ordered Hf₀.₅Zr₀.₅O₂ [Pc], Zr vacancy paired with W incorporated on the Hf sublattice, polar orthorhombic phase, Hf and Zr in alternate (001) planes, charge -1, spin 1/2, about C1 symmetry, nucleus: Hf with 7 O at 2.01 to 2.29 Å, 2.12 Å from the atom with the most spin; HSE (remark: this charge is never the stable one; the isotropic part lacks core polarization); hafnium-177 hyperfine interaction tensor eigenvalue closest to zero: -21.4 MHz; ¹⁷⁷Hf HFC principal value A_ii (second largest in magnitude): -22.5 MHz; principal component of A(¹⁷⁷Hf) with the largest absolute value: -24.0 MHz
m-HfO₂, Lu incorporated on the Hf sublattice paired with Al incorporated on the Hf sublattice, charge -1, spin 1/2, about C1 symmetry, nucleus: Hf with 7 O at 2.02 to 2.30 Å, 2.14 Å from the atom with the most spin; HSE (remark: this charge is never the stable one; the isotropic part lacks core polarization); hafnium-177 hyperfine interaction tensor eigenvalue closest to zero: -21.6 MHz; ¹⁷⁷Hf HFC principal value A_ii (second largest in magnitude): -23.7 MHz; principal component of A(¹⁷⁷Hf) with the largest absolute value: -24.9 MHz
HfSiO4 [I41/amd], P on Si's site next to Y on Hf's site, charge +1, spin 1/2, about Cs symmetry, nucleus: Hf with 8 O at 2.05 to 2.27 Å, 2.25 Å from the atom with the most spin; HSE (remark: the isotropic part lacks core polarization); hafnium-177 hyperfine interaction tensor eigenvalue closest to zero: -10.2 MHz; ¹⁷⁷Hf HFC principal value A_ii (second largest in magnitude): -10.7 MHz; principal component of A(¹⁷⁷Hf) with the largest absolute value: -12.1 MHz
hexagonal La₂O₃, Y incorporated on the La sublattice paired with Hf incorporated on the La sublattice, charge 0, spin 1/2, about C1 symmetry, nucleus: Hf with 6 O at 2.10 to 2.16 Å, part of the defect, 3.78 Å from the atom with the most spin; HSE (remark: the isotropic part lacks core polarization); hafnium-177 hyperfine interaction tensor eigenvalue closest to zero: 13.8 MHz; ¹⁷⁷Hf HFC principal value A_ii (second largest in magnitude): 14.0 MHz; principal component of A(¹⁷⁷Hf) with the largest absolute value: 14.7 MHz